First-principles data

DFT-PBEsol gives the (100) surface of Z-phase TaCrN (P4/nmm) (4.5 Å film) (remark: doubtful) a surface formation energy of 3.46 J m-2.
hybrid DFT (HSE06) predicts that a (001)-oriented surface of TiTe (Pnma, #62) (10.0 Å slab) (remark: doubtful: it includes the strain energy of another functional's geometry) has a surface formation energy of 0.78 J m-2.
DFT (r2SCAN) gives a (001)-oriented surface of orthorhombic NiSi (Pnma, #62) (5.5 Å slab) a surface formation energy of 1.99 J m-2.
PET-MAD-S 1.6 (machine-learned potential) gives a (11-20)-oriented surface of SnGe4Se4Te (R3m, #160) (4.0 Å slab) a surface formation energy of 0.22 J m-2.
DFT-PBEsol predicts that the (11-20) surface of SrMgAu2Zn2 (P-3m1) (6.7 Å film) has a surface formation energy of 1.00 J m-2.
r²SCAN+D3(BJ)-ATM predicts that a (010)-oriented surface of Ca2VO4 (Pbam, #55) (4.6 Å slab) has a surface formation energy of 1.71 J m-2.
DFT (LDA) gives a (110)-oriented surface of TiPtGe2 (Pmc21, #26) (8.9 Å slab) (remark: doubtful: it includes the strain energy of another functional's geometry) a surface formation energy of 1.21 J m-2.
DFT-PBEsol gives a (001)-oriented surface of LaCoBC (P4/nmm, #129) (7.7 Å slab) a surface formation energy of 0.84 J m-2.
MACE-MPA-0 (machine-learned potential) predicts that a (110)-oriented surface of FeRh2In (Fm-3m, #225) (4.4 Å slab) has a surface formation energy of 1.33 J m-2.
DFT (r2SCAN) gives a (100)-oriented surface of CaMnRuGe2 (I-4m2, #119) (8.0 Å slab) (remark: doubtful: it includes the strain energy of another functional's geometry) a surface formation energy of 1.51 J m-2.
PBEsol+D3(BJ) gives a (11-20)-oriented surface of LiCaGaF6 (P312, #149) (5.1 Å slab) (remark: doubtful: it includes the strain energy of another functional's geometry) a surface formation energy of 0.87 J m-2.
PET-MAD-S 1.6 (machine-learned potential) gives a (010)-oriented surface of PtAuAg2 (C2/m, #12) (8.5 Å slab) a surface formation energy of 1.32 J m-2.
MACE-MPA-0 (machine-learned potential) predicts that the (110) surface of PtPd5Ag4 (P4/mmm) (7.9 Å film) has a surface formation energy of 1.24 J m-2.
SevenNet-l3i5 (machine-learned potential) gives a (100)-oriented surface of SrMnNiAs2 (I-4m2, #119) (8.0 Å slab) a surface formation energy of 0.63 J m-2.
DFT (r2SCAN) gives the (110) surface of MoCu (P4/mmm) (3.6 Å film) a surface formation energy of 2.07 J m-2.
MACE-MPA-0 (machine-learned potential) gives a (10-10)-oriented surface of MgCeCu2 (P63/mmc, #194) (11.8 Å slab) a surface formation energy of 1.20 J m-2.